formula; symmetry; system; functional; remark; result; expt.
O6 Pt1 Sr4; #167; -; DFT-PBEsol; -; "shear modulus of elasticity 53 GPa; Young's modulus 136 GPa"; -
B8 Cr3 Ni1 O24 Ru4; #2; -; DFT-r2SCAN; the magnetic order is undecided; magnetic moment 0.00 μB per atom; -
Ag2 O2 Zn1; #92; (210)-oriented surface; DFT-r2SCAN; -; surface energy per unit area 0.86 J/m2; -
pyrite-type SnO2; Pa-3; -; DFT-r2SCAN; -; "shear modulus of elasticity 117 GPa; Young's modulus 301 GPa"; SnO2 (P42/mnm): shear modulus 101.7 GPa, Young's modulus 263 GPa (298 K)
Al1 As2 Cs1 Li4 S1; #72; (010)-oriented surface; HSE06, as a correction to r²SCAN+rVV10; -; "IP (HSE06) 1.29 eV; EA (HSE06) -0.98 eV"; -
Sc10Zr10Ru15Ag9Si; I4; -; DFT-r2SCAN; -; "crystallographic density Dx 8.21 g cm⁻³; ΔE vs. competing phases 44 meV per atom; cohesive energy Ec 5.51 eV atom⁻¹; DOS at EF 0.31 per eV per atom"; -
YIn2SbO7; Cmcm; -; DD-r²SCANH with spin-orbit coupling; -; calculated E_gap 4.36 eV; -
Al1 F6 Sc1; #225; -; DFT-r2SCAN; -; formation enthalpy -4.07 eV atom⁻¹; -
C2 Pd2 Ti3; #166; -; DFT-r2SCAN; -; "crystallographic density Dx 7.14 g cm⁻³; ΔE vs. competing phases 55 meV per atom; cohesive energy Ec 6.16 eV atom⁻¹; DOS at EF 0.40 per eV per atom"; -
Bi2 Ca3 Pd15; #194; -; DFT-r2SCAN; -; cell volume per atom 17.2 Å^3/atom; -
As1 Cs3 S4; #62; (100)-oriented surface; r²SCAN+rVV10; -; surface energy per unit area 0.34 J/m2; -
Cu2 Se3 Si1; #9; -; DFT-r2SCAN; -; "crystallographic density Dx 5.25 g cm⁻³; ΔE vs. competing phases 18 meV per atom; cohesive energy Ec 3.70 eV atom⁻¹"; density 5.15 g/cm³ (β, monoclinic)
SiTeS; P21/c; -; r²SCAN+rVV10; -; cell volume per atom 28.2 Å^3/atom; -
Ge6AsN7; P31c; (10-10) surface; DD-RSH-CAM, as a correction to r²SCAN; -; "E_vac − E_VBM (DD-RSH-CAM, lowest-energy surface) 6.03 eV; electron affinity χ calculated with DD-RSH-CAM 2.93 eV"; -
alpha-PbO2-type GeO2; -; (021)-oriented surface; r²SCAN+rVV10; about 0.6 eV less on a face of like energy; "ionization energy (IE) calculated with a semilocal XC functional 8.80 eV; electron affinity at the semilocal level 5.91 eV"; -
Ir1 Ni6 Sb1; #225; -; DFT-r2SCAN; the magnetic order is undecided; "maximum on-site magnetic moment 0.62 Bohr magnetons; μ0M 0.49 T; modulus of the electron spin polarization P(EF) 62 %; energy change from FM to the most stable non-FM ordering 3 meV per magnetic atom"; -